HfZrO2Se2 (space group Pmm2), neutral H interstitial, 24-atom cell, from the pure elements; rSCAN (remark: doubtful: it includes the strain energy of another functional's geometry); formation energy: -0.03 eV
Pb2SSe (space group Pm), neutral Pb vacancy (site 1 of 6), 24-atom cell, from the pure elements; HSE (remark: doubtful: it includes the strain energy of another functional's geometry); formation energy: 2.45 eV
Sr3SbBr3 (space group Pm-3m), neutral Sb vacancy, 28-atom cell, from the pure elements; r²SCAN; formation energy: 4.46 eV
Al6AsSb5 (space group Pmm2, No. 25), neutral antisite As on the Al sublattice (site 4 of 4), 48-atom cell, chemical potentials of the pure elements; SCAN+rVV10 (remark: doubtful: it includes the strain energy of another functional's geometry); formation energy: 1.61 eV
Mg3Cd4ZnO8 (space group Pmm2, No. 25), neutral Cd monovacancy (site 2 of 3), 32-atom cell, chemical potentials of the pure elements; r2SCAN+D3(BJ)-ATM (remark: doubtful: it includes the strain energy of another functional's geometry); formation energy: 4.05 eV
Mg3AgZn8 (space group P3m1, No. 156), neutral Mg monovacancy (next to 4 Mg and 12 Zn), 36-atom cell, chemical potentials of the pure elements; GGA-PBEsol; formation energy: 1.20 eV
TiRhPdGa (space group I-4m2), neutral Ga vacancy, 32-atom cell, from the pure elements; r2SCAN+SOC; formation energy: 2.20 eV
Ir3Co5 (space group I4/mmm), neutral Co-on-Ir antisite (next to 8 Co and 4 Ir), 32-atom cell, Ir-rich; r2SCAN+rVV10; formation energy: -0.46 eV